First-principles data

hexagonal Sn2CuAu (11-20) (P-6m2, No. 187), 10.6-Å-thick slab by PBEsol -> work function 4.39 eV
monoclinic In5Ag2 (100) (C2/m, No. 12), 10.0-Å-thick slab by PBEsol (remark: doubtful: the cells may differ in a second way, such as a distortion that only some of them made, so their differences needn't come from the stated change) -> work function 3.91 eV
tetragonal WTiO4 (100) (I-4m2, No. 119), 5.8-Å-thick slab by PBEsol -> work function 4.17 eV
Ru2P (Fm-3m), (111) surface, 9.5 Å film by r2SCAN+rVV10 -> work function 4.89 eV
cubic Cu2Ni (110) (Fm-3m, No. 225), 11.4-Å-thick slab by r2SCAN -> work function 4.77 eV
orthorhombic ordered W0.5Mo0.5O3 (Amm2, No. 38), free-standing 2D crystal, 2 monolayers by LDA (remark: doubtful) -> work function 8.28 eV
hexagonal NbVC2 (11-20) (P-6m2, No. 187), 7.3-Å-thick slab by PBEsol -> work function 3.67 eV
hexagonal SnFe3 (0001) (P63/mmc, No. 194), 8.5-Å-thick slab by r2SCAN -> work function 4.57 eV
2H-LaBr2, free-standing 2D crystal, 1 monolayer by r2SCAN+D3(BJ) -> work function 4.10 eV
orthorhombic SnCuNi2 (100) (Ama2, No. 40), 8.5-Å-thick slab by r2SCAN+rVV10 -> work function 4.81 eV
orthorhombic ordered PtGe0.5Si0.5 (100) (Pmn21, No. 31), 7.3-Å-thick slab by PBE -> work function 4.73 eV
bcc In (111), 5.5-Å-thick slab by PBEsol -> work function 4.17 eV [experimental value: In (I4/mmm): work function 4.09 eV (polycrystal, photoelectric effect)]